DFT results

detailed balance with unit sticking on rev-vdW-DF2 predicts that AlI(CH₃CH(CH₂)CH₃)2 adsorbed on the Al-terminated (110) surface of D0₂₃ ZrAl₃ (remark: this method missed its lab check on binding energies; some starts fell apart, so it may be short-lived) has a log10 k_des (s⁻¹) at 200 °C of 2.0, a log10 k_des (s⁻¹) at 300 °C of 4.9 and a log10 k_des (s⁻¹) at 400 °C of 6.9.